First-principles data

[HSE06 ΔSCF on r²SCAN geometries] amorphous form of InGaZnO₄, O atom (neighbours Ga at 1.94 Å (which has 5 O), In at 2.08 Å (6 O), Zn at 2.12 Å (5 O), In at 2.39 Å (6 O); 2.18 Å from the defect) at an O vacancy (charge +2; the missing O was bonded to 1 In and 3 Zn; nearest metals Zn at 2.0 Å, Zn at 2.1 Å, In at 2.3 Å, Zn at 2.6 Å and In at 3.2 Å) (remark: not checked against measurements; a learned potential made the glass; without the cell's charged background, about 0.2 eV higher per unit of positive charge): XPS chemical shift ΔE_b of the O 1s level relative to its mean in the defect-free film = 0.15 eV
[PBE0-D3(BJ)//ωB97X-D3(BJ)] gas-phase dissociative electron attachment e⁻ + SiMe(NHMe) → Si(NHMe) + CH3⁻ (remark: not checked against measurements): thermodynamic energy threshold E_thr at 0 K = 3.09 eV
[dielectric-dependent range-separated hybrid r²SCAN] substitutional point defect Ta_B in an unsupported h-BN monolayer (remark: the conduction band edge is a weakly bound state; such values missed their lab check): (+/2+) level's depth below the conduction band minimum = 8.05 eV, donor ionization energy (0/+) = 4.15 eV, (−/0) level's depth below the conduction band minimum = 1.44 eV
[r²SCAN+rVV10] BSG dielectric containing four boron atoms per 15 silicon atoms (represented by Si₃₀B₈O₇₂), reaction B-O + H2O → B-OH + H-O of one molecule with one B-O bond, at one 1.37 Å bond picked for a low product, with the attacked B bonded to 3 O, and the leaving O to 2 B at an angle of 130° to the bond, with the molecule beside it, before it reacts (remark: the glass is a bond-switching model): B–O distance for the scissile bond (attacked to departing atom) = 1.41 Å, separation between the B under attack and the incoming molecule's O = 1.72 Å, r(O_mol···H_transferred) = 0.97 Å, O(leaving)–H(transferred) distance = 2.75 Å
[transition-state theory on RPBE with PBEsol's prefactor] a single Cu adatom at a close-packed step, with Mn in every second site of its edge, of Cu(100) (remark: the same calculation in r2SCAN+rVV10 missed its lab check on barriers; the added element's arrangement is assumed): jump rate per path over the step edge to the lower terrace at 25 °C = 490 s⁻¹, jump rate per path over the step edge to the lower terrace at 100 °C = 49000 s⁻¹, jump rate per path over the step edge to the lower terrace at 250 °C = 9.2e+06 s⁻¹, jump rate per path over the step edge to the lower terrace at 400 °C = 1.7e+08 s⁻¹
[HSE06-D3(BJ)//r²SCAN+rVV10 with a ωB97M-V cluster correction] amorphous SiO2 with 4.1 Si-CH3 per nm², etch step (*O)3Si(CH3) + H2O(g) → (*O)3Si(OH) + CH4(g) (H2O replacing CH3), at the Si that starts bonded to O at 1.61, O at 1.64, O at 1.66 and C at 1.84 Å, whose 1.84 Å bond breaks, 1.45 nm² cell (remark: not checked against measurements; may include the release of crowding strain; one patch of a glass that a learned potential made; one site of one small amorphous model): ΣE(isolated products) − ΣE(isolated reactants) = -1.18 eV, reaction energy from separated reactants to adsorbed products = -1.31 eV, desorption energy of the gas-phase product = 0.13 eV
[ωB97M-V//ωB97X-D3(BJ)] gas-phase dissociative electron attachment e⁻ + ZrCl3(StBu) → ZrCl3 + StBu⁻ (remark: not checked against measurements): thermodynamic energy threshold E_thr at 0 K = 1.54 eV
[one-shot HSE06 on r²SCAN+rVV10 orbitals and geometries] vacuum-separated Hf₀.₅Zr₀.₅O₂ (011) slab containing 8 cation planes and constructed from the nonpolar orthorhombic structure (space group Pbcn), Miller indices referred to a 4.9 × 5.7 × 5.2 Å cell, alternating Hf and Zr planes, clean surface (remark: not checked against measurements): γ_surf (mean of both faces) = 1.60 J m-2, relative energy ΔE referenced to monoclinic P21/c bulk = 559.7 meV per cation, E_rel of the parent crystal (reference: bulk monoclinic P21/c) = 82.2 meV per cation
[rev-vdW-DF2] cyclo[C(CH₂CH₃)CH₂CH₂CH₂CHCH]* → cyclo[C(CH₂CH₃)CH₂CH₂CHCHCH]* + H* on Ru(0001) (remark: not checked against measurements): reaction energy for separately adsorbed reactants and products = -0.28 eV
[RPBE + transition-state theory with r²SCAN vibrations] titanium disilicide (#70), 0.2 at% Si above stoichiometry, a = short axis, b = intermediate axis, c = long axis (remark: the same calculation in r2SCAN missed its lab check on diffusion in compounds; leaves out a mechanism that could be faster; a lower path may exist): -d ln D/d(1/k_BT) at 300 °C, D being the net-transport (not tracer) diffusivity of Si along a = 1.45 eV, log10 D_Si (cm²/s) at 100 °C, ∥ a, net transport, not tracer = -22.7, log10 D_Si (cm²/s) at 300 °C, ∥ a, net transport, not tracer = -15.9, log10 D_Si (cm²/s) at 400 °C, ∥ a, net transport, not tracer = -14.0
[DD-RSH-CAM] magnesium oxide, copper interstitial defect (remark: a lower state may be missing; this method missed its lab check on levels): luminescence band width at room temperature for capture of an electron by the defect with charge +2 = 0.87 eV
[CCSD(T)//ωB97X-D3(BJ)] gaseous Fe(PF3), name: (trifluorophosphine)iron (remark: not checked against measurements; a ground state's spin is unsure; spin-contaminated): vertical EA = 1.15 eV, AEA = 1.39 eV
[PBEsol ΔSCF on r²SCAN+rVV10 geometries] H-terminated Si(111) (one H per top-layer Si atom), N atom (in N2, which has no bond to the surface; bonded to N; one of 2 alike) of reacted N2O (split into N2 (with no bond to the surface) and O (on Si)), 0.87 nm⁻² coverage (remark: other products may be lower; less sure, as electrons probably drifted into a level that the hole pulls down; a charge-transfer final state, so the main line may lie higher): N 1s binding energy (referenced to the vacuum level of the adsorbate-free surface, calibrated to one measured line) = 406.15 eV
[HSE06 on r²SCAN+rVV10 geometries] anatase TiO₂:In (2 In replacing Ti, 1 O vacancy, 24-formula-unit cell), stress-free Pmm2 phase, lowest-energy configuration sampled (remark: not checked against measurements): computed energy band gap = 3.70 eV
[RPBE//rev-vdW-DF2] Al/Ni-terminated NiAl(110) with adsorbed N(CH₃)₃ (remark: the same calculation in rev-vdW-DF2 missed its lab check): adsorption energy E_ads (negative = bound) = -0.15 eV, formation energy E_f with respect to gaseous CH₄, NH₃ and H₂ = 3.02 eV
[RPBE ΔSCF on r²SCAN+rVV10 geometries] gaseous carbonyl fluoride (COF2), C atom (bonded to O and 2 F), isolated molecule: C 1s BE (vs. E_vac, one-point calibration to experiment) = 299.05 eV, XPS chemical shift of C 1s vs. C bonded to 4 H in CH₄(g) = 8.21 eV
[GGA-PBEsol] ZrPtAl (#190), r2SCAN-optimized geometry: ρλ along the a axis at constant λ = 42.7 ×10⁻¹⁶ Ω m², ρλ along the c axis at constant λ = 11.9 ×10⁻¹⁶ Ω m², resistivity × mean free path (constant MFP, based on direction-averaged conductivity) = 22.9 ×10⁻¹⁶ Ω m²
[GGA-PBEsol] a single Cu adatom on Mo(110) with Co in a quarter of its top layer (remark: the added element's arrangement is assumed): energy change on swapping places with a surface atom = 0.524 eV
[HSE06 ΔSCF on r²SCAN geometries] gallium zinc oxide (amorphous, 5 Ga per 1 Zn), Ga atom (neighbours O at 1.85, 1.85 and 1.91 Å; H at 1.55 Å; nearest metal Ga at 2.73 Å; 1.55 Å from the defect) at interstitial H (charge -1; as H on metal; nearest metals Ga at 1.5 Å, Ga at 2.0 Å, Ga at 3.2 Å, Zn at 3.3 Å and Ga at 3.6 Å) (remark: not checked against measurements; a learned potential made the glass; usually not the lowest form at this charge; includes a lasting rearrangement of the glass; without the cell's charged background, about 0.2 eV higher per unit of positive charge): XPS chemical shift ΔE_b of the Ga 2p level relative to its mean in the defect-free film = -0.04 eV
[HSE06] a C dangling bond (backed by three Si) near the interface of SiO2 on 4H-SiC(11-20), 0.9 Å into the 4H-SiC from interface 1 (remark: one site in one model; this method failed its lab check): thermodynamic charge-state transition energy (0/-1) measured from the valence band top of 4H-SiC = 1.88 eV, depth of the 0/-1 charge transition level below the conduction band edge of 4H-SiC = 1.25 eV, thermodynamic transition level ε(0/-1) relative to the valence band maximum of amorphous SiO₂ = 4.29 eV, (0/-1) charge transition level below the CBM of amorphous SiO₂ = 3.19 eV
[r²SCAN] amorphous multicomponent oxide with In, Ga and Zn cations in a mole ratio of 1:2:1, O atom (bonded to 3 In; 2.81 Å from the defect) at an O vacancy holding two H (charge 0; as two H on metals; the missing O was bonded to 1 In, 2 Ga and 1 Zn; nearest metals Ga at 1.8 Å, Ga at 2.1 Å, In at 2.1 Å, Zn at 2.6 Å and Zn at 3.6 Å) (remark: such values missed their lab check; a learned potential made the glass): NQCC C_Q for ¹⁷O = 5.91 MHz, quadrupolar asymmetry = 0.13
[a collision-limit estimate on ωB97M-V//PBE0-D3(BJ) with Lindemann falloff] gas-phase reaction SiI(CH3)3 → SiI(CH3)2 + CH3 (remark: not checked against measurements): log10(k_max / s⁻¹) at 300 °C in 100 Pa N₂, with k_max an upper bound on the rate constant = -16.4
[HSE06] monoclinic hafnia, bromine dopant on an oxygen site, 3-fold Hf-coordinated O site, mean distance 2.08 Å, total magnetic moment 0 μB for q = +5 and 1 μB for q = +4 (remark: it has rearranged away from the named sites; one charge is never the lowest (negative U); an unsure charge correction): ΔQ (+5/+4) = 3.38 amu^½ Å, maximum displacement of any atom between the q = +5 and q = +4 geometries = 0.44 Å
[PBE0-D3(BJ)//ωB97X-D3(BJ)] dissociative ionization of gaseous HfCl₃(OSiH₃) into HfCl₂(OSiH₃) + Cl⁺ + 2 e⁻ by electron impact (remark: not checked against measurements): thermodynamic energy threshold E_thr at 0 K = 18.21 eV